With r2SCAN with a full core hole, we obtain for a random O atom in a-InZnO (In:Zn = 5:1) (defect-free) (remark: such values missed their lab check; a learned potential made the glass) an onset of the O K-edge absorption (where the cross-section reaches 0.25 Mb, with 1 eV broadening, calibrated to ZnO's measured peak, mean over the 16 sites where it's bonded to 3 In and 1 Zn) of 531.62 eV, an onset of the O K-edge absorption (where the cross-section reaches 0.25 Mb, with 1 eV broadening, calibrated to ZnO's measured peak, mean over the 18 sites where it's bonded to 4 In) of 531.59 eV, a centroid of the O K-edge absorption (over 528 to 548 eV, with 1 eV broadening, calibrated to ZnO's measured peak, mean over 56 sites) of 538.27 eV, a centroid of the O K-edge absorption (over 528 to 548 eV, with 1 eV broadening, calibrated to ZnO's measured peak, lowest of 56 sites) of 537.80 eV, a centroid of the O K-edge absorption (over 528 to 548 eV, with 1 eV broadening, calibrated to ZnO's measured peak, highest of 56 sites) of 538.81 eV and a scatter (1σ) of the centroid of the O K-edge absorption (over 56 sites) of 0.25 eV. With DFT-r2SCAN, we obtain for aluminum at the coherent interface between Rh(111) and Ru(0001) (solute coverage 1 atom per 0.75 nm², 1:1 coincidence cell, 0° rotation, Ru strained -0.6% and -0.6%) (remark: this method missed its lab check; an idealized interface, with no sites tried inside the Ru; the host has moments that may be an artifact; the conductor would break within itself first) a Rice-Wang change in the work of separation per solute atom (negative if embrittling) (solute on the Rh fracture surface) of -0.33 eV and a change in the work of separation per area (solute on the Rh fracture surface) of -0.07 J/m². With RPBE//r2SCAN+rVV10, we obtain for the reaction Ba(NMe2)2* → Ba vacancy + Ba(NMe2)2(g) at a top Ba atom (originally bonded to 7 F) on BaF2(111) (1.48 nm² cell) (remark: not checked against measurements) a desorption energy of the etch product of 2.48 eV. Calculations on Na substituting for Al at an a-type threading edge dislocation (TED) in aluminium nitride (P6_3mc) (Burgers vector 1/3⟨11-20⟩, line along [0001], glide plane (1-100), core structure: 4 ring, one defect per 10.0 Å of line) with DFT-r2SCAN (remark: this method missed its lab check in Si; the clean core has a lower form, which was corrected for) yield a binding energy to the dislocation (positive if they attract, Fermi level 0.56 eV above the valence band) of 3.29 eV and a binding energy to the dislocation (positive if they attract, Fermi level 3.09 eV above the valence band) of 3.00 eV.